Computed values

Mg2O3Zn in P-3m1 was studied in HSE06@PBE, where its calculated smallest direct gap equals 5.392 eV.
Within PBE, CaH4Sr(100) in Pmn21 (7.5 Å film) is found to have a calculated smallest direct gap of 3.271 eV.
A sheet of PbSn3O4 in P4mm (2 layers) was studied in HSE06@PBE, where its calculated smallest direct gap equals 1.838 eV.
A 2D sheet of MoSeTe in Cm (3 layers) was studied in HSE06, where its calculated smallest direct gap equals 1.140 eV.